* MnFe<sub>2</sub>Ni<sub>3</sub> (space group P4/nmm, #129), (100) surface, t<sub>film</sub> = 7.0 Å: r²SCAN electronic density of states near the Fermi level (within about 0.2 eV) 0.739 states/eV per atom, spin polarization near the Fermi level -54.53 %, max. atomic spin moment m<sub>s</sub> 4.243 Bohr magnetons
* FeAl (space group Pm-3m), Ir substituting for Al, 1 in 16: HSE06 (remark: doubtful: it includes the strain energy of another functional's geometry) ΔE<sub>sub</sub> -8.11 eV
* LaAg3In2 (space group P63/mmc), (10-10) surface, 8.3 Å film: HSE06 (remark: doubtful: it includes the strain energy of another functional's geometry) surface energy σ 0.84 J/m^2
* AuSn<sub>4</sub>, (010) surface slab, ~12 Å thick, outermost Sn replaced by Sb: HISS (remark: doubtful) electronic density of states near the Fermi level (within about 0.2 eV) 0.539 states/eV per atom
* KNa<sub>2</sub>Ag<sub>3</sub>P<sub>2</sub> (space group R-3m, #166), neutral interstitial H atom, relative to the pure elements, supercell of 32 atoms: r2SCAN+D3(BJ) (remark: doubtful: it includes the strain energy of another functional's geometry) ΔE<sub>f</sub> 0.96 eV
* Ta<sub>10</sub>Nb, (001) surface slab, ~7 Å thick ({510} of the parent cubic lattice), outermost Ta replaced by W: WC electronic density of states near the Fermi level (within about 0.2 eV) 0.989 states/eV per atom
* HfPdNiAl (space group P-6m2, #187): v2-sregTM electronic density of states near the Fermi level (within about 0.4 eV) 0.553 states/eV per atom
* AgIn<sub>5</sub> (space group P4/mmm, #123), (110) surface, t<sub>film</sub> = 4.6 Å: rMS-RPBEl computed band gap E<sub>g</sub> 0.00 eV
* Bi<sub>2</sub>Sb<sub>2</sub>Se<sub>3</sub>Te<sub>3</sub>, neutral antisite Bi on the Te sublattice (3-fold site) in a sheet, relative to the pure elements, supercell of 20 atoms: LAK (remark: doubtful: it includes the strain energy of another functional's geometry) ΔE<sub>f</sub> 0.64 eV
* Au<sub>5</sub>Ag (space group P-62m, #189), (10-10) surface, t<sub>film</sub> = 17.2 Å: HSE06 computed band gap E<sub>g</sub> 0.00 eV
* Ag<sub>4</sub>Zn<sub>2</sub>Al (space group Cmmm, #65), In dopant on an Al site, 1-in-4 replacement: HSE06 ΔE<sub>sub</sub> 0.16 eV
* CaMg<sub>2</sub>La (space group Fm-3m, #225), Ti dopant on a Ca site, 1-in-8 replacement: PBEsol ΔE<sub>sub</sub> 1.42 eV